Simulation summary

Task: estimate the transition-state theory on optB88-vdW//r2SCAN+rVV10 result for the reaction O-H* + MoCl5 → O-MoCl4* + HCl at a full inhibitor layer of pinacolborane (bound by HBpin + H* → BC6H12O2* + H2; 2.8 per nm²), less one molecule per cell, on amorphous SiO2 with 4.1 OH per nm² (1.45 nm² cell, gas at 10 Pa) (remark: not checked against measurements; one patch of a glass that a learned potential made; the slab has a lower form; with estimated vibrations).
Answer: log10 of the net rate per site in s⁻¹ at 250 °C, ignoring competing reactions -2.0, log10 of the net rate per site in s⁻¹ at 400 °C, ignoring competing reactions -1.8 and log10 of the net rate per site in s⁻¹ at 550 °C, ignoring competing reactions -1.5

Task: estimate the transition-state theory on r2SCAN+rVV10 result for the reaction O-H* + MoCl5 → O-MoCl4* + HCl at a full inhibitor layer of aniline (bound by aniline + OH* → C6H6N* + H2O; 4.5 per nm²), less one molecule per cell, on non-crystalline Al2O3 with 7.2 surface OH groups per square nanometer (1.11 nm² slab cell, gas phase at 10 Pa) (remark: not checked against measurements; a surface atom is drawn up, over an unknown barrier; an unconfirmed saddle; one patch of a glass that a learned potential made; the slab has a lower form; with estimated vibrations).
Answer: log10 of the net rate per site in s⁻¹ at 250 °C, ignoring competing reactions -14.3, log10 of the net rate per site in s⁻¹ at 400 °C, ignoring competing reactions -11.6 and log10 of the net rate per site in s⁻¹ at 550 °C, ignoring competing reactions -9.9